DFT results

Compound & Symmetry & Theory & Result \\
\hline
tetragonal BaIr$_{2}$AsP & No. 107 & r2SCAN meta-GGA & bare conduction-electron plasma energy E$_{p}$ 4.17 eV; energy of the lowest-lying plasmon 14.43 eV; solar absorptance of an opaque sample 56 %; visible light transmission (VLT) through a 10 nm film 39 %; bandwidth of hyperbolic dispersion 0.00 eV; average interband dielectric loss factor ε″ over the 800–2500 nm band 9.0 \\
monoclinic Sr$_{3}$Ag$_{4}$Ga$_{2}$ & No. 12 & r2SCAN meta-GGA & interband ε$_{2}$ at 3 eV 4.7; interband ε$_{2}$ at 5 eV 4.3 \\
tetragonal PtCuAuIn & No. 119 & r2SCAN meta-GGA & density of states at the Fermi energy including spin-orbit interaction 0.28 per eV per atom \\
La2PdAu2 & C2/m & r2SCAN meta-GGA & PDOS(E$_{F}$) of lanthanum 5d orbitals per eV per atom of La 0.84; PDOS(E$_{F}$) of lanthanum 4f orbitals per eV per atom of La 0.088; PDOS(E$_{F}$) of palladium 4d orbitals per eV per atom of Pd 0.098; PDOS(E$_{F}$) of gold 5d orbitals per eV per atom of Au 0.049 \\
triclinic C$_{6}$H$_{5}$O$_{7}$PSSn$_{2}$ & No. 2 & r²SCAN+rVV10 & occupation n_5s per Sn atom 1.7; occupied Sn 5s band center relative to the valence band maximum -3.32 eV; occupation n_5p per Sn atom 1.1; occupied Sn 5p band center relative to the valence band maximum -3.21 eV; occupation n_1s per H atom 0.6; occupied H 1s band center relative to the valence band maximum -5.80 eV \\
CuMnO3 & P-1 & HSE06 hybrid DFT & largest absolute integrated magnetization in any Mn atomic sphere 2.60 μ_B; largest absolute integrated magnetization in any Cu atomic sphere 0.74 μ_B; largest absolute integrated magnetization in any O atomic sphere 0.13 μ_B \\
cubic ZrNb$_{2}$Ir & No. 216 & r2SCAN meta-GGA & enthalpy of formation -0.42 eV atom⁻¹ \\
La3Ni2Al3 & Cmcm & r2SCAN meta-GGA & unscreened plasma frequency 2.82 eV; v$_{F}$,rms 2.87 ×10⁵ m/s; ρλ 19.0 ×10⁻¹⁶ Ω m²; lowest Drude plasma frequency 2.27 eV; plasma frequency along the direction where it is highest 3.15 eV; ρλ product along the best axis 14.7 ×10⁻¹⁶ Ω m² \\
Cs3MnO4 & Imm2 & r²SCAN+U & Pugh's ductility index (B/G) 2.52; longitudinal sound velocity v$_{L}$ 2.95 km s⁻¹; shear-wave speed c$_{s}$ 1.50 km s⁻¹; mean sound speed 1.68 km s⁻¹; θ$_{Debye}$ 175 K; glass limit of κ$_{lat}$ 0.40 W m-1 K-1 \\
NaVI4 & P-1 & r²SCAN+U+rVV10 & magnetic moment per atom 0.33 μB/atom \\
orthorhombic RbKCdH$_{4}$ & No. 63 & r²SCAN shifted to the HSE06 gap & a-axis refractive index at 589 nm 1.73; n (E ∥ b, λ = 589 nm) 1.74; refractive index n$_{c}$ at 589 nm 1.73 \\
AgV2F12 & P-1 & HSE06 hybrid DFT & calculated band-gap energy 3.02 eV \\
C2H9AgN2O2 & P21/c & HSE06 hybrid DFT & calculated band-gap energy 4.52 eV \\
tetragonal Hf$_{2}$Ni$_{2}$Ir$_{4}$B & No. 139 & r2SCAN meta-GGA & mean atomic volume 13.8 A^3/atom \\
orthorhombic Mg$_{5}$NbRh$_{6}$ & No. 65 & r2SCAN meta-GGA & elastic constant C$_{11}$ 245 GPa; elastic constant C$_{12}$ 86.3 GPa; elastic constant C$_{13}$ 99.5 GPa; elastic constant C$_{22}$ 242 GPa; elastic constant C$_{23}$ 98.1 GPa; elastic constant C$_{33}$ 220 GPa \\
Sr2FeOsO6 & Fm-3m & r²SCAN+U & highest spin moment in any atom-centred sphere 3.95 μ_B \\